Computed values

Formula, Symmetry, Functional, Result
Hg3SnS4, Cmmm, DFT-PBEsol, mass density 8.470 g/cm³; average nearest-neighbor distance 2.735 Å; lattice parameter a 7.766 Å; lattice constant b 11.00 Å; length of lattice vector c 3.897 Å; mean nearest-neighbour (NN) distance of mercury for a coordination number of 6 2.760 Å
Ag4Al3GaO4Se4, R3m, PBE+D3(BJ), mass density 5.951 g/cm³; average nearest-neighbor distance 2.325 Å; lattice parameter a 5.958 Å; length of lattice vector c 26.20 Å; mean nearest-neighbour (NN) distance of aluminum for a coordination number of 3 1.829 Å; mean nearest-neighbour (NN) distance of gallium for a coordination number of 3 1.942 Å
AlIn₃P₂Sb₂, "Fmm2, no. 42", DFT-PBEsol, mass density 4.964 g/cm³; average nearest-neighbor distance 2.538 Å; lattice parameter a 8.580 Å; lattice constant b 8.646 Å; length of lattice vector c 12.21 Å; mean nearest-neighbour (NN) distance of indium for a coordination number of 4 2.685 Å
lanthanum platinum oxide (La₂PtO₄), "I4/mmm, no. 139", DFT-PBEsol, mass density 8.722 g/cm³; average nearest-neighbor distance 2.215 Å; mean nearest-neighbour (NN) distance of platinum for a coordination number of 4 2.017 Å